Simulation summary

- α-quartz SiO2(0001) (9.7 geminal silanols nm⁻²), band of the bend of OH bonded to Si (mixed with the antisymmetric Si-O stretch of OH bonded to Si; 6 modes per cell) at the reacting site before the step O-H* + HfCl4 → O-HfCl3* + HCl, A_cell = 1.4 nm²: r²SCAN+rVV10 (remark: such values missed their lab check in r2SCAN+rVV10) harmonic wavenumber of the band's lowest mode 1000 cm-1, harmonic wavenumber of the band's highest mode 1081 cm-1, harmonic wavenumber (as seen by a field normal to the surface) 1035 cm-1, harmonic wavenumber (as seen by a field parallel to the surface) 1041 cm-1
- bare (0001)-oriented Ru, band of the umbrella of CH3 bonded to N (mixed with the antisymmetric deformation of CH3 bonded to N; 2 modes per cell) at the reacting site before the step NMe2* → NMe* + CH3* (earlier: NMe2 is adsorbed alone), A_cell = 1.0 nm²: r²SCAN+rVV10 (remark: such values missed their lab check in r2SCAN+rVV10) harmonic wavenumber of the band's lowest mode 1423 cm-1, harmonic wavenumber of the band's highest mode 1449 cm-1